Computed values

CuIr₂Ta in I4/mmm by TM (remark: doubtful: it includes the strain energy of another functional's geometry) => formation energy from the elements -0.42 eV/atom